{"compound": "CuInGa", "space_group": "P4/nmm", "method": "r2SCAN", "colour parameter L*": 90, "color coordinate a*": -5, "CIELAB b* (+ yellow, − blue)": -4, "CIELAB chroma": 7}
{"compound": "Ba2Pd4GaSn3", "space_group": "P-4m2", "method": "r2SCAN", "colour parameter L*": 84, "color coordinate a*": -4, "CIELAB b* (+ yellow, − blue)": 22, "CIELAB chroma": 22}
{"compound": "TaPd5Zn", "space_group": "P4/mmm", "method": "r2SCAN", "colour parameter L*": 83, "color coordinate a*": -5, "CIELAB b* (+ yellow, − blue)": 1, "CIELAB chroma": 5}
{"compound": "YRh2Al", "space_group": "Fm-3m", "method": "r2SCAN", "colour parameter L*": 68, "color coordinate a*": 8, "CIELAB b* (+ yellow, − blue)": -9, "CIELAB chroma": 12}
{"compound": "VMnGa2", "space_group": "P4/mmm", "method": "r2SCAN", "colour parameter L*": 73, "color coordinate a*": -1, "CIELAB b* (+ yellow, − blue)": 3, "CIELAB chroma": 3}
{"compound": "HoIr3B2", "space_group": "P6/mmm", "method": "r2SCAN", "colour parameter L*": 80, "color coordinate a*": -3, "CIELAB b* (+ yellow, − blue)": 9, "CIELAB chroma": 10}
{"compound": "CaLaCu3", "space_group": "Cmcm", "method": "r2SCAN", "colour parameter L*": 82, "color coordinate a*": 6, "CIELAB b* (+ yellow, − blue)": 14, "CIELAB chroma": 15}
{"compound": "Ta3NbC4", "space_group": "Cmmm", "method": "r2SCAN", "colour parameter L*": 78, "color coordinate a*": 2, "CIELAB b* (+ yellow, − blue)": 25, "CIELAB chroma": 25}
{"compound": "Pt5TlP", "space_group": "P4/mmm", "method": "r2SCAN", "colour parameter L*": 81, "color coordinate a*": -2, "CIELAB b* (+ yellow, − blue)": 1, "CIELAB chroma": 2}
{"compound": "ordered Ta0.25Nb0.75Mn", "space_group": "P4/mmm", "method": "r2SCAN", "colour parameter L*": 83, "color coordinate a*": -1, "CIELAB b* (+ yellow, − blue)": 1, "CIELAB chroma": 1}
{"compound": "Nb6O13", "space_group": "C2/m", "method": "r2SCAN", "colour parameter L*": 51, "color coordinate a*": 14, "CIELAB b* (+ yellow, − blue)": 16, "CIELAB chroma": 21}
{"compound": "CoIrAl2", "space_group": "P4/mmm", "method": "r2SCAN", "colour parameter L*": 75, "color coordinate a*": 0.00, "CIELAB b* (+ yellow, − blue)": 5, "CIELAB chroma": 5}
{"compound": "La2Cu3Sn", "space_group": "Fmmm", "method": "r2SCAN", "colour parameter L*": 77, "color coordinate a*": 5, "CIELAB b* (+ yellow, − blue)": 6, "CIELAB chroma": 8}
{"compound": "BaTaS3", "space_group": "P63/mmc", "method": "r2SCAN", "colour parameter L*": 60, "color coordinate a*": -6, "CIELAB b* (+ yellow, − blue)": -4, "CIELAB chroma": 7}
{"compound": "W3CoB4", "space_group": "Pmm2", "method": "r2SCAN", "colour parameter L*": 78, "color coordinate a*": -1, "CIELAB b* (+ yellow, − blue)": 4, "CIELAB chroma": 4}
{"compound": "Ca2RuInN", "space_group": "P4/mmm", "method": "r2SCAN", "colour parameter L*": 85, "color coordinate a*": 0.00, "CIELAB b* (+ yellow, − blue)": 1, "CIELAB chroma": 1}
{"compound": "ordered TiPtCuIn0.5Al0.5", "space_group": "P-4m2", "method": "r2SCAN", "colour parameter L*": 74, "color coordinate a*": 2, "CIELAB b* (+ yellow, − blue)": 7, "CIELAB chroma": 7}
{"compound": "Sc6In2CO", "space_group": "Fm-3m", "method": "r2SCAN", "colour parameter L*": 75, "color coordinate a*": 0.00, "CIELAB b* (+ yellow, − blue)": -3, "CIELAB chroma": 3}
{"compound": "YCuGe", "space_group": "P63/mmc", "method": "r2SCAN", "colour parameter L*": 76, "color coordinate a*": 6, "CIELAB b* (+ yellow, − blue)": 16, "CIELAB chroma": 16}
{"compound": "Ti5Sn2As2", "space_group": "Cmce", "method": "r2SCAN", "colour parameter L*": 73, "color coordinate a*": 0.00, "CIELAB b* (+ yellow, − blue)": 1, "CIELAB chroma": 1}
{"compound": "TbNi4Au", "space_group": "F-43m", "method": "r2SCAN", "colour parameter L*": 84, "color coordinate a*": -2, "CIELAB b* (+ yellow, − blue)": 7, "CIELAB chroma": 8}
{"compound": "BaSr2Cu2", "space_group": "P4/mbm", "method": "r2SCAN", "colour parameter L*": 81, "color coordinate a*": 0.00, "CIELAB b* (+ yellow, − blue)": 7, "CIELAB chroma": 7}
{"compound": "cubic perovskite CsEuF3", "method": "r2SCAN", "colour parameter L*": 34, "color coordinate a*": 2, "CIELAB b* (+ yellow, − blue)": 24, "CIELAB chroma": 25}
{"compound": "La3Y2Rh2", "space_group": "C2/m", "method": "r2SCAN", "colour parameter L*": 77, "color coordinate a*": 1, "CIELAB b* (+ yellow, − blue)": 4, "CIELAB chroma": 4}